{"formula": "monoclinic La3Y3Bi3Te2Se", "sg": "Cm, monoclinic", "case": "P = 3 GPa", "xc": "r²SCAN", "electronic density of states near the Fermi level (within about 0.4 eV) [states/eV per atom]": 0.442}